Computed values

KNd₂Co₂Si₂ (I4/mmm); r²SCAN+rVV10; surface energy weighted by Wulff facet area fractions 0.59 J/m^2; Wulff area fraction of the main facet family 62 %; flatness of the equilibrium crystal shape 3.46; elongation of the equilibrium morphology 1; Wadell sphericity of the Wulff polyhedron 0.72; E_f of a 5 nm nanoparticle -0.332 eV per atom
ThMgAl₄₄Si₁₄ (P4); DFT-r2SCAN; ρ_calc 3.20 g/cc; signed distance to the hull of all other phases (positive above) 174 meV atom⁻¹; atomization energy per atom 3.71 eV per atom; density of states at the Fermi level 0.37 per eV per atom